Relaxed structures from a DFT study of Zr on Hf's site next to interstitial H in HfO2 (Pca21)

They can include metastable forms, forms that only their symmetry keeps from distorting, and reference structures, such as a clean host or a free molecule. Many lattices were held, and may come from another functional. Learned potentials proposed many of the starting structures, and made any amorphous part.

A supercell with the defect (1 H, 31 Hf, 64 O and 1 Zr atoms, charge -1), relaxed in r2SCAN:
97
Lattice="10.4922 0 0 0 5.0301 10.1176 5.2461 -10.0602 0" pbc="T T T"
Hf 5.432 -8.888 0.001
Hf 8.073 -6.225 0.02
Hf 13.28 -6.223 0.017
Hf 10.662 -3.866 0
Hf 2.8 -1.172 0
Hf 8.067 -1.162 0.005
O 6.637 -0.211 1.239
O 6.641 -5.233 1.288
O 11.893 -5.233 1.274
O 4.02 -4.837 1.261
O 9.271 -4.84 1.27
O 1.397 -0.209 1.276
O 4.02 0.191 1.254
O 9.277 0.179 1.253
O 5.926 -7.903 1.844
O 11.18 -7.901 1.779
O 8.564 -7.201 1.839
O 13.828 -7.209 1.802
O 5.932 -2.875 1.82
O 11.179 -2.886 1.836
O 3.301 -2.165 1.832
O 8.564 -2.156 1.843
Hf 5.053 -6.189 2.549
Hf 10.318 -6.203 2.529
Hf 7.67 -3.853 2.529
Hf 12.945 -3.876 2.545
Hf 5.065 -1.197 2.51
Hf 10.325 -1.181 2.534
Hf 2.437 1.172 2.53
Hf 7.699 1.153 2.478
O 6.447 -5.222 3.815
O 11.677 -5.225 3.816
O 3.8 -4.865 3.821
O 9.07 -4.825 3.799
O 1.213 -0.187 3.8
O 6.468 -0.212 3.77
O 3.835 0.187 3.775
O 9.083 0.197 3.773
O 12.423 -7.901 4.201
O 9.749 -7.206 4.288
O 12.408 -2.842 4.341
O 4.542 -2.168 4.345
O 7.16 -7.891 4.356
O 15.016 -7.191 4.39
O 7.162 -2.865 4.365
O 9.785 -2.143 4.363
Hf 5.428 1.188 4.985
Hf 13.207 -6.279 5.141
Hf 8.043 -6.196 5.055
Hf 5.403 -3.86 5.08
Hf 10.671 -3.835 5.073
Hf 2.797 -1.156 5.053
Hf 8.038 -1.157 5.058
Hf 10.648 1.174 5.061
O 6.67 -5.217 6.335
O 11.941 -5.088 6.324
O 9.299 -4.85 6.326
O 14.538 -4.845 6.341
O 6.597 -0.153 6.314
O 11.899 -0.184 6.324
O 4.031 0.249 6.308
O 9.262 0.185 6.298
O 6.142 2.492 6.464
O 5.942 -2.853 6.904
O 11.195 -2.821 6.893
O 8.553 -2.158 6.878
O 3.343 -2.133 6.862
O 0.716 2.164 6.885
O 3.363 2.852 6.885
O 8.591 2.863 6.947
Hf 10.334 -6.209 7.581
Hf 15.579 -6.202 7.596
Hf 7.699 -3.849 7.605
Hf 12.976 -3.821 7.594
Hf 5.084 -1.119 7.596
Hf 10.303 -1.136 7.584
Hf 2.452 1.165 7.59
Zr 7.559 1.197 7.66
H 5.622 1.288 8.106
O 11.742 -5.256 8.835
O 9.108 -4.833 8.837
O 6.481 -5.245 8.856
O 14.355 -4.83 8.854
O 6.57 -0.435 8.93
O 11.711 -0.203 8.856
O 3.804 0.134 8.864
O 9.108 0.215 8.854
O 12.419 -2.891 9.419
O 4.541 -2.188 9.4
O 9.801 -2.17 9.396
O 1.936 2.149 9.415
O 4.551 2.901 9.438
O 9.822 2.885 9.441
O 7.218 -2.953 9.475
O 7.221 2.125 9.513
Hf 5.434 1.127 10.04
Hf 10.659 -3.881 10.094

A supercell with the defect (1 H, 31 Hf, 64 O and 1 Zr atoms, charge -1), relaxed in HSE06:
97
Lattice="10.4922 0 0 0 5.0301 10.1176 5.2461 -10.0602 0" pbc="T T T"
Hf 5.432 -8.883 0.008
Hf 8.072 -6.226 0.024
Hf 13.281 -6.226 0.024
Hf 10.662 -3.863 0.005
Hf 2.8 -1.175 0.008
Hf 8.066 -1.163 0.014
O 6.65 -0.198 1.244
O 6.654 -5.22 1.293
O 11.905 -5.223 1.275
O 9.284 -4.852 1.271
O 4.032 -4.848 1.264
O 1.409 -0.197 1.281
O 4.033 0.179 1.257
O 9.288 0.17 1.257
O 5.935 -7.892 1.832
O 11.189 -7.889 1.768
O 8.573 -7.213 1.829
O 13.836 -7.22 1.791
O 5.939 -2.863 1.808
O 11.187 -2.874 1.822
O 3.309 -2.174 1.823
O 8.572 -2.166 1.83
Hf 10.318 -6.207 2.535
Hf 7.669 -3.848 2.537
Hf 5.065 -1.2 2.518
Hf 10.324 -1.184 2.541
Hf 2.437 1.177 2.538
Hf 7.699 1.158 2.489
Hf 5.053 -6.192 2.556
Hf 12.945 -3.872 2.551
O 6.432 -5.21 3.819
O 11.663 -5.211 3.815
O 3.786 -4.877 3.822
O 9.054 -4.839 3.8
O 1.2 -0.177 3.805
O 6.454 -0.199 3.777
O 3.822 0.178 3.781
O 9.069 0.185 3.777
O 12.412 -7.888 4.196
O 7.152 -7.88 4.345
O 9.743 -7.216 4.282
O 12.399 -2.832 4.329
O 4.532 -2.18 4.335
O 9.775 -2.157 4.35
O 15.009 -7.204 4.376
O 7.152 -2.854 4.354
Hf 5.426 1.194 4.999
Hf 13.211 -6.281 5.147
Hf 8.042 -6.199 5.062
Hf 5.403 -3.855 5.089
Hf 10.672 -3.833 5.08
Hf 2.797 -1.16 5.061
Hf 8.039 -1.161 5.066
Hf 10.649 1.177 5.069
O 6.682 -5.206 6.338
O 11.955 -5.081 6.323
O 9.311 -4.86 6.328
O 14.551 -4.856 6.345
O 11.913 -0.173 6.327
O 6.611 -0.144 6.322
O 4.042 0.237 6.312
O 9.278 0.169 6.298
O 6.144 2.493 6.473
O 5.951 -2.842 6.894
O 11.204 -2.811 6.879
O 8.563 -2.17 6.868
O 3.353 -2.145 6.852
O 0.726 2.174 6.874
O 3.37 2.843 6.874
O 8.6 2.847 6.932
Hf 10.331 -6.212 7.588
Hf 15.577 -6.208 7.605
Hf 7.699 -3.845 7.614
Hf 12.976 -3.818 7.6
Hf 5.087 -1.12 7.604
Hf 10.305 -1.141 7.591
Hf 2.455 1.169 7.596
Zr 7.559 1.196 7.668
H 5.619 1.277 8.103
O 11.729 -5.242 8.838
O 9.096 -4.842 8.842
O 6.469 -5.236 8.86
O 14.342 -4.84 8.858
O 6.567 -0.428 8.94
O 11.701 -0.192 8.857
O 3.798 0.126 8.867
O 9.097 0.207 8.855
O 12.41 -2.878 9.406
O 4.535 -2.197 9.388
O 9.792 -2.179 9.384
O 1.928 2.16 9.404
O 4.541 2.892 9.426
O 9.812 2.875 9.43
O 7.21 -2.945 9.464
O 7.208 2.14 9.493
Hf 5.436 1.131 10.043
Hf 10.659 -3.876 10.102

A supercell with the defect (1 H, 31 Hf, 64 O and 1 Zr atoms, charge -1), relaxed in PBEsol:
97
Lattice="10.4922 0 0 0 5.0301 10.1176 5.2461 -10.0602 0" pbc="T T T"
Hf 8.08 -6.223 0.02
Hf 13.281 -6.225 0.017
Hf 10.664 -3.867 -0.001
Hf 8.067 -1.162 0
O 6.634 -0.215 1.242
O 6.64 -5.235 1.293
O 11.893 -5.235 1.28
O 4.019 -4.836 1.268
O 9.271 -4.839 1.276
O 1.396 -0.211 1.28
O 4.019 0.191 1.258
O 9.276 0.179 1.255
O 5.926 -7.905 1.842
O 11.181 -7.903 1.777
O 8.567 -7.201 1.841
O 13.83 -7.21 1.801
O 5.933 -2.876 1.812
O 11.18 -2.888 1.835
O 3.302 -2.166 1.827
O 8.564 -2.157 1.836
Hf 10.319 -6.203 2.53
Hf 7.669 -3.854 2.529
Hf 12.946 -3.878 2.545
Hf 5.064 -1.197 2.507
Hf 10.324 -1.18 2.531
Hf 7.697 1.15 2.473
Hf 2.435 1.17 2.528
Hf 5.052 -6.189 2.551
O 6.447 -5.222 3.82
O 11.679 -5.226 3.822
O 3.799 -4.866 3.829
O 9.071 -4.824 3.805
O 1.214 -0.189 3.805
O 6.47 -0.214 3.772
O 3.837 0.19 3.78
O 9.084 0.199 3.777
O 12.422 -7.903 4.198
O 9.75 -7.204 4.293
O 12.408 -2.844 4.341
O 4.54 -2.167 4.341
O 7.159 -7.892 4.353
O 15.014 -7.19 4.389
O 7.16 -2.866 4.362
O 9.783 -2.143 4.358
Hf 5.431 1.186 4.983
Hf 13.206 -6.283 5.144
Hf 8.043 -6.195 5.055
Hf 5.402 -3.859 5.08
Hf 10.671 -3.836 5.071
Hf 2.799 -1.155 5.052
Hf 8.04 -1.156 5.056
Hf 10.648 1.173 5.059
O 6.667 -5.216 6.34
O 11.935 -5.093 6.331
O 9.295 -4.845 6.332
O 14.534 -4.843 6.347
O 6.599 -0.154 6.315
O 11.896 -0.185 6.328
O 9.258 0.19 6.305
O 4.029 0.255 6.311
O 6.152 2.487 6.467
O 5.944 -2.849 6.902
O 11.198 -2.82 6.89
O 8.557 -2.156 6.874
O 3.346 -2.128 6.861
O 0.718 2.164 6.881
O 3.364 2.855 6.882
O 8.593 2.861 6.948
Hf 10.335 -6.208 7.578
Hf 15.578 -6.2 7.595
Hf 7.697 -3.846 7.603
Hf 12.975 -3.818 7.592
Hf 5.085 -1.105 7.596
Hf 10.302 -1.133 7.582
Hf 2.451 1.166 7.588
Zr 7.559 1.193 7.656
H 5.606 1.265 8.08
O 11.743 -5.254 8.84
O 9.109 -4.831 8.843
O 6.482 -5.244 8.861
O 14.356 -4.828 8.859
O 6.574 -0.432 8.938
O 11.713 -0.205 8.861
O 3.803 0.138 8.872
O 9.109 0.217 8.86
O 12.419 -2.893 9.418
O 4.542 -2.183 9.398
O 9.803 -2.17 9.391
O 1.934 2.149 9.412
O 4.552 2.898 9.428
O 9.82 2.885 9.438
O 7.219 -2.951 9.473
O 7.212 2.126 9.496
Hf 5.436 1.121 10.039
Hf 5.433 -3.856 10.116
Hf 10.66 -3.883 10.091
Hf 2.802 3.859 10.115

A supercell with the defect (1 H, 31 Hf, 64 O and 1 Zr atoms, charge -1), relaxed in RPBE:
97
Lattice="10.4922 0 0 0 5.0301 10.1176 5.2461 -10.0602 0" pbc="T T T"
Hf 8.08 -6.222 0.013
Hf 13.279 -6.222 0.009
O 6.618 -0.232 1.23
O 4.003 0.207 1.248
O 9.263 0.192 1.243
O 6.624 -5.251 1.278
O 11.878 -5.248 1.269
O 4.004 -4.821 1.257
O 9.255 -4.823 1.267
O 1.382 -0.225 1.268
O 11.164 -7.92 1.795
O 13.815 -7.193 1.818
O 5.916 -2.897 1.839
O 3.286 -2.149 1.847
O 5.909 -7.922 1.863
O 8.548 -7.18 1.86
O 11.164 -2.906 1.857
O 8.546 -2.138 1.86
Hf 5.051 -6.187 2.541
Hf 10.32 -6.2 2.522
Hf 7.671 -3.857 2.52
Hf 12.946 -3.88 2.538
Hf 5.063 -1.195 2.498
Hf 10.324 -1.178 2.523
Hf 7.697 1.147 2.461
Hf 2.435 1.169 2.519
O 6.465 -5.238 3.807
O 11.697 -5.242 3.815
O 3.817 -4.85 3.818
O 9.09 -4.807 3.795
O 1.228 -0.202 3.793
O 6.486 -0.231 3.76
O 3.851 0.201 3.767
O 9.1 0.215 3.766
O 12.44 -7.919 4.205
O 9.761 -7.191 4.302
O 15.029 -7.169 4.413
O 7.178 -2.885 4.385
O 12.424 -2.859 4.36
O 4.557 -2.15 4.362
O 9.8 -2.122 4.382
O 1.927 2.15 4.374
Hf 8.045 -6.194 5.046
Hf 2.798 -1.152 5.044
Hf 8.037 -1.152 5.048
Hf 5.433 1.182 4.97
Hf 13.205 -6.281 5.138
Hf 5.402 -3.864 5.068
Hf 10.669 -3.837 5.064
Hf 10.645 1.171 5.051
O 6.653 -5.232 6.328
O 11.92 -5.101 6.324
O 9.281 -4.834 6.323
O 14.519 -4.831 6.334
O 6.584 -0.163 6.305
O 11.879 -0.199 6.316
O 9.234 0.213 6.299
O 4.019 0.27 6.301
O 6.15 2.482 6.46
O 5.926 -2.87 6.921
O 11.178 -2.837 6.914
O 3.327 -2.112 6.879
O 8.538 -2.138 6.894
O 0.701 2.146 6.903
O 3.352 2.868 6.903
O 8.577 2.878 6.977
Hf 10.338 -6.21 7.572
Hf 15.579 -6.198 7.586
Hf 7.698 -3.851 7.592
Hf 12.973 -3.821 7.585
Hf 5.083 -1.112 7.586
Hf 10.298 -1.127 7.572
Hf 2.45 1.162 7.58
Zr 7.555 1.192 7.65
H 5.617 1.291 8.094
O 6.498 -5.257 8.848
O 11.76 -5.273 8.829
O 9.124 -4.819 8.83
O 14.371 -4.814 8.847
O 9.119 0.233 8.848
O 6.583 -0.442 8.912
O 11.724 -0.22 8.85
O 3.812 0.147 8.861
O 12.436 -2.913 9.439
O 4.557 -2.168 9.418
O 9.82 -2.151 9.412
O 1.952 2.131 9.433
O 7.236 -2.967 9.493
O 7.236 2.101 9.524
O 4.572 2.915 9.454
O 9.841 2.904 9.462
Hf 5.434 1.12 10.034
Hf 5.433 -3.859 10.108
Hf 10.66 -3.885 10.083
Hf 10.663 1.161 10.109
Hf 2.802 3.861 10.107
Hf 8.067 3.867 10.108
